Ba3Pd4Zn4 (001) [I-43m], 7.9 Å thin film / r2SCAN-L (remark: doubtful: it includes the strain energy of another functional's geometry) / surface formation energy: 0.8 J/m²
Hf6CoPd2 (010) [Amm2], 20.6 Å thin film / HSEsol (remark: doubtful: it includes the strain energy of another functional's geometry) / surface formation energy: 1.6 J/m²
Ca2Ir2Ga (100) [Immm], 6.0 Å thin film / PET-OMAD-S (machine-learned potential) / surface formation energy: 1.3 J/m²
Ti3Al (10-11) [P6_3/mmc], 16.8 Å thin film / r2SCAN+D3(BJ)-ATM / surface formation energy: 2.5 J/m²
La3Cu2Zn7 (100) [C2/m], 8.8 Å thin film / hybrid DFT (HSE06) (remark: doubtful: it includes the strain energy of another functional's geometry) / surface formation energy: 0.9 J/m²
Mg2LaY2 [Cmcm], (001) surface, 11.0 Å film / vdW-DF-C09 (remark: doubtful: it includes the strain energy of another functional's geometry) / surface formation energy: 1.1 J/m²
Fe5Co (11-20) [P-3m1], 7.9 Å thin film / MEAM (force field) / surface formation energy: 2.4 J/m²
SrPdAgSi2 (100) [I-4m2], 6.5 Å thin film / vdW-DF3-opt2 (remark: doubtful: it includes the strain energy of another functional's geometry) / surface formation energy: 1.2 J/m²